| Formula | Symmetry | Case | Functional | Mean outward shift of the defect site's first shell of neighbours [Å] | Largest shift of a host atom [Å] |
|---|---|---|---|---|---|
| Ti2ZrCN2 | I4mm | neutral Ti vacancy (next to 4 C and 2 N), 30-atom cell | DFT (r2SCAN) | 0.092 | 0.169 |